- amorphous oxide of In and Zn in the atomic ratio 1:3, O atom (bonded to 3 In and 1 Zn at 2.00 to 2.36 Å), defect-free, quenched sample 7: LAK on r²SCAN geometries (remark: such values missed their lab check; a learned potential made the glass) nuclear quadrupole coupling constant C_Q of ¹⁷O -1.96 MHz
- amorphous oxide of In and Ga in the atomic ratio 3:1, O atom (bonded to 4 In; 3.56 Å from the defect) (the higher in coupling of 2 such) at an O vacancy (charge 0; the missing O was bonded to 2 In and 1 Ga; nearest metals In at 1.9 Å, In at 2.1 Å, Ga at 2.1 Å, In at 3.4 Å and In at 3.5 Å): DFT-r2SCAN (remark: such values missed their lab check; a learned potential made the glass; it may ionize in a larger cell) nuclear quadrupole coupling constant C_Q of ¹⁷O -1.54 MHz, electric field gradient asymmetry parameter 0.49
- amorphous In-Zn oxide (In:Zn = 2:1), O atom (bonded to 2 In and 1 Zn at 1.87 to 2.13 Å), defect-free, quenched sample 3: LAK on r²SCAN geometries (remark: such values missed their lab check; a learned potential made the glass) nuclear quadrupole coupling constant C_Q of ¹⁷O 4.05 MHz
- In-Ga-Zn oxide (amorphous, 3:2:1 metal atomic ratio), O atom (bonded to 3 In and 1 Zn at 2.12 to 2.24 Å), defect-free, quenched sample 4: r²SCAN with semicore states (remark: such values missed their lab check; a learned potential made the glass) nuclear quadrupole coupling constant C_Q of ¹⁷O 3.27 MHz
- amorphous oxide of Ga and Zn in the atomic ratio 5:1, O atom (bonded to 3 Ga; 3.44 Å from the defect) at an O vacancy (charge +2; the missing O was bonded to 3 Ga and 1 Zn; nearest metals Ga at 1.9 Å, Ga at 2.3 Å, Zn at 2.5 Å, Ga at 2.8 Å and Ga at 3.0 Å): DFT-r2SCAN (remark: such values missed their lab check; a learned potential made the glass; includes a lasting rearrangement of the glass) nuclear quadrupole coupling constant C_Q of ¹⁷O 6.39 MHz, electric field gradient asymmetry parameter 0.51
- amorphous In-Ga oxide (In:Ga = 2:1), O atom (bonded to 2 In and 2 Ga; 2.39 Å from the defect) at an O vacancy holding one H (charge -1; as H on metal; the missing O was bonded to 3 In and 1 Ga; nearest metals In at 1.9 Å, Ga at 2.1 Å, In at 2.1 Å, In at 2.6 Å and In at 3.3 Å): HSE06 on r²SCAN geometries (remark: such values missed their lab check; a learned potential made the glass; the structure isn't a minimum in HSE06; it may ionize in a larger cell; metals trap two of the electrons, and in HSE06 such forms are almost never as stable as charge +1) nuclear quadrupole coupling constant C_Q of ¹⁷O 1.92 MHz
- In-Ga-Zn oxide (amorphous, 2:3:1 metal atomic ratio), O atom (bonded to 3 In; 3.31 Å from the defect) at an O vacancy holding one H (charge -1; as H on metal; the missing O was bonded to 2 In and 2 Ga; nearest metals Ga at 1.8 Å, In at 2.4 Å, Ga at 2.5 Å, In at 3.1 Å and In at 3.3 Å): HSE06 on r²SCAN geometries (remark: such values missed their lab check; a learned potential made the glass; it may ionize in a larger cell; metals trap two of the electrons, and in HSE06 such forms are almost never as stable as charge +1) nuclear quadrupole coupling constant C_Q of ¹⁷O 6.21 MHz
- amorphous oxide of In and Zn in the atomic ratio 1:1, O atom (bonded to 4 In and 1 Zn; to 3 In and 1 Zn without the defect; 3.89 Å from the defect) at an O vacancy with one H 2.2 Å away (charge -1; as H on metal; the missing O was bonded to 2 In and 1 Zn; the metals nearest to the vacant site are In at 1.6 Å, In at 1.8 Å, Zn at 2.3 Å, In at 3.2 Å and In at 3.3 Å): DFT-r2SCAN (remark: such values missed their lab check; a learned potential made the glass; the structure isn't a minimum in HSE06; it may ionize in a larger cell; metals trap two of the electrons, and in HSE06 such forms are almost never as stable as charge +1; the sign means little, as η is near 1) nuclear quadrupole coupling constant C_Q of ¹⁷O -1.41 MHz, electric field gradient asymmetry parameter 0.94
- amorphous In-Zn oxide (In:Zn = 5:1), O atom (bonded to 4 In; 2.75 Å from the defect) at interstitial H (charge +1; as a hydroxyl; nearest metals In at 2.5 Å, In at 2.6 Å, In at 2.7 Å, In at 2.8 Å and Zn at 2.9 Å): HSE06 on r²SCAN geometries (remark: such values missed their lab check; a learned potential made the glass) nuclear quadrupole coupling constant C_Q of ¹⁷O 2.99 MHz
- amorphous oxide of Ga and Zn in the atomic ratio 1:1, O atom (bonded to 1 Ga and 2 Zn at 1.86 to 1.93 Å), defect-free, quenched sample 4: LAK on r²SCAN geometries (remark: such values missed their lab check; a learned potential made the glass) nuclear quadrupole coupling constant C_Q of ¹⁷O 4.45 MHz
- amorphous In-Ga oxide (In:Ga = 1:5), O atom (bonded to 1 In and 2 Ga at 1.84 to 2.13 Å), defect-free, quenched sample 6: r²SCAN with semicore states (remark: such values missed their lab check; a learned potential made the glass) nuclear quadrupole coupling constant C_Q of ¹⁷O 5.47 MHz
- In-Ga-Zn oxide (amorphous, 2:1:2 metal atomic ratio), O atom (bonded to 2 In and 1 Zn; 3.63 Å from the defect) at interstitial H (charge +1; as a hydroxyl; nearest metals Zn at 2.4 Å, Zn at 2.5 Å, Zn at 2.5 Å, In at 2.6 Å and In at 3.0 Å): HSE06 on r²SCAN geometries (remark: such values missed their lab check; a learned potential made the glass; includes a lasting rearrangement of the glass) nuclear quadrupole coupling constant C_Q of ¹⁷O 5.49 MHz
- amorphous-phase Ga2O3, O atom (bonded to 3 Ga; 3.75 Å from the defect) at an O vacancy (charge 0; the missing O was bonded to 3 Ga; nearest metals Ga at 1.4 Å, Ga at 1.5 Å, Ga at 2.3 Å, Ga at 3.3 Å and Ga at 3.3 Å): LAK on r²SCAN geometries (remark: such values missed their lab check; a learned potential made the glass) nuclear quadrupole coupling constant C_Q of ¹⁷O 4.02 MHz
- In-Ga-Zn oxide (amorphous, 1:2:1 metal atomic ratio), O atom (bonded to 2 Ga and 1 Zn; to 1 In, 2 Ga and 1 Zn without the defect; 2.68 Å from the defect) at an O vacancy (charge +2; the missing O was bonded to 1 In and 2 Ga; nearest metals Ga at 2.1 Å, Ga at 2.3 Å, In at 3.2 Å, In at 3.4 Å and Ga at 3.5 Å): HSE06 on r²SCAN geometries (remark: such values missed their lab check; a learned potential made the glass; the structure isn't a minimum in HSE06; includes a lasting rearrangement of the glass) nuclear quadrupole coupling constant C_Q of ¹⁷O 5.55 MHz
- In-Ga-Zn oxide (amorphous, 5:1:3 metal atomic ratio), O atom (bonded to 2 In and 1 Ga at 1.87 to 2.13 Å), defect-free, quenched sample 5: r²SCAN with semicore states (remark: such values missed their lab check; a learned potential made the glass) nuclear quadrupole coupling constant C_Q of ¹⁷O 4.70 MHz
- amorphous-phase In2O3, O atom (bonded to 4 In; 2.48 Å from the defect) at an O vacancy holding one H (charge -1; as H on metal; the missing O was bonded to 3 In; nearest metals In at 1.7 Å, In at 1.9 Å, In at 2.2 Å, In at 3.3 Å and In at 3.7 Å): LAK on r²SCAN geometries (remark: such values missed their lab check; a learned potential made the glass; the structure isn't a minimum in HSE06; it may ionize in a larger cell; metals trap two of the electrons, and in HSE06 such forms are almost never as stable as charge +1) nuclear quadrupole coupling constant C_Q of ¹⁷O 0.79 MHz
- amorphous oxide of In and Ga in the atomic ratio 1:2, O atom (neighbours Ga at 1.92 Å (which has 5 O), In at 2.13 Å (6 O), In at 2.20 Å (5 O); 3.28 Å from the defect) at an O vacancy holding one H (charge -1; as H on metal; the missing O was bonded to 2 In and 2 Ga; nearest metals In at 1.8 Å, Ga at 2.0 Å, In at 2.1 Å, Ga at 2.5 Å and Ga at 3.7 Å): DFT-r2SCAN (remark: such values missed their lab check; a learned potential made the glass; metals trap two of the electrons, and in HSE06 such forms are almost never as stable as charge +1) nuclear quadrupole coupling constant C_Q of ¹⁷O 5.12 MHz, electric field gradient asymmetry parameter 0.37
- amorphous oxide of In and Zn in the atomic ratio 1:2, O atom (bonded to 1 In and 3 Zn at 1.94 to 2.12 Å), defect-free, quenched sample 3: r²SCAN with semicore states (remark: such values missed their lab check; a learned potential made the glass) nuclear quadrupole coupling constant C_Q of ¹⁷O -1.58 MHz
- amorphous oxide of Ga and Zn in the atomic ratio 2:1, O atom (bonded to 2 Ga and 2 Zn; 2.44 Å from the defect) at an O vacancy holding two H (charge 0; as two H on metals; the missing O was bonded to 2 Ga and 2 Zn; nearest metals Ga at 2.2 Å, Ga at 2.4 Å, Zn at 2.5 Å, Zn at 2.6 Å and Ga at 3.6 Å): DFT-r2SCAN (remark: such values missed their lab check; a learned potential made the glass) nuclear quadrupole coupling constant C_Q of ¹⁷O -2.67 MHz, electric field gradient asymmetry parameter 0.23
- In-Ga-Zn oxide (amorphous, 1:3:6 metal atomic ratio), O atom (bonded to 1 Ga and 3 Zn; 3.73 Å from the defect) at interstitial H (charge -1; as a hydroxyl; nearest metals Zn at 2.6 Å, Zn at 2.7 Å, Zn at 2.9 Å, Ga at 3.0 Å and In at 3.2 Å): LAK on r²SCAN geometries (remark: such values missed their lab check; a learned potential made the glass; it may ionize in a larger cell; metals trap two of the electrons, and in HSE06 such forms are almost never as stable as charge +1) nuclear quadrupole coupling constant C_Q of ¹⁷O 2.91 MHz
- amorphous In-Ga-Zn oxide (In:Ga:Zn = 3:1:1), O atom (bonded to 4 In; 3.19 Å from the defect) at interstitial H (charge -1; as H on metal; nearest metals In at 1.9 Å, In at 1.9 Å, Ga at 3.2 Å, Ga at 3.3 Å and Ga at 3.3 Å): LAK on r²SCAN geometries (remark: such values missed their lab check; a learned potential made the glass; usually not the lowest form at this charge) nuclear quadrupole coupling constant C_Q of ¹⁷O 3.22 MHz
- In-Ga-Zn oxide (amorphous, 1:4:1 metal atomic ratio), O atom (bonded to 1 In, 1 Ga and 1 Zn; 2.74 Å from the defect) at an O vacancy holding one H (charge +1; as H on metal; the missing O was bonded to 1 In, 1 Ga and 1 Zn; nearest metals Ga at 1.9 Å, In at 2.1 Å, Zn at 2.2 Å, Ga at 3.5 Å and Zn at 3.6 Å): HSE06 on r²SCAN geometries (remark: such values missed their lab check; a learned potential made the glass) nuclear quadrupole coupling constant C_Q of ¹⁷O 5.11 MHz
- amorphous oxide of Ga and Zn in the atomic ratio 1:2, O atom (bonded to 1 Ga and 3 Zn at 1.87 to 2.15 Å) (the lower in coupling of 2 such), defect-free, quenched sample 5: r²SCAN with semicore states (remark: such values missed their lab check; a learned potential made the glass) nuclear quadrupole coupling constant C_Q of ¹⁷O -3.46 MHz
- amorphous-phase InGaZnO4, O atom (bonded to 3 In; 3.53 Å from the defect) at interstitial H (charge +1; as a hydroxyl; nearest metals Zn at 2.6 Å, In at 2.6 Å, Ga at 2.6 Å, In at 2.7 Å and Zn at 2.8 Å): DFT-r2SCAN (remark: such values missed their lab check; a learned potential made the glass; includes a lasting rearrangement of the glass) nuclear quadrupole coupling constant C_Q of ¹⁷O 2.81 MHz, electric field gradient asymmetry parameter 0.68